Calculated properties

compound, space group, system, theory, total spin-up minus spin-down population of the Al atoms [electrons], total spin-up minus spin-down population of the N atoms [electrons], total spin-up minus spin-down population of the O atoms [electrons]
α-Al2O3, R-3c, "N on O's site next to N on O's site, charge +1, spin 1/2, about C1 symmetry", DFT-HSE06, 0.08, 0.81, 0.11